First-principles data

At the BLYP level, a lead dopant on a lithium site (Pb_Li) in ferroelectric lithium metatantalate (space group No. 161) (site fraction 1/8) shows a calculated largest energy gap near the Fermi level of 2.454 eV and a calculated energy gap between occupied and unoccupied states of 0.000 eV. Experimentally, undoped LiTaO3 (R3c) has a band gap of 4.7 eV.
At the PBEsol level, a neutral arsenic vacancy defect (Vac_As) in NiAs₂O₄ (space group No. 135) (28 atoms per supercell) shows a mean radial displacement of the defect's first coordination shell (positive outward) of 0.079 Å and a largest host-atom relaxation distance of 0.312 Å.